- monoclinic rubidium lithium protactinium telluride Rb₃LiPa₂Te₆ [#12]: r2SCAN+rVV10 lithium electric field gradient (Vzz) 0.012 ×10²¹ V/m², Li quadrupolar asymmetry parameter ηQ 0.40, modulus of the lithium nuclear quadrupole coupling e²Qq/h 0.012 MHz, highest NQR transition frequency for Li 0.006 MHz